Simulation summary

Crystal  Space group  System  Theory  Remark  Zinc-67 hyperfine interaction along the principal axis of weakest coupling [MHz]  Intermediate-magnitude principal value of the ⁶⁷Zn hyperfine tensor [MHz]  ⁶⁷Zn HFC tensor eigenvalue of greatest magnitude [MHz]
wurtzite ZnO  P63mc  Sn on Zn's site next to a vacancy of Zn, charge +1, spin 1/2, about C1 symmetry, nucleus: Zn with 4 O at 1.93 to 2.00 Å, 2.0 Å from the atom with the most spin  HSE06 hybrid DFT  the isotropic part lacks core polarization  -16.7  -17.7  -22.5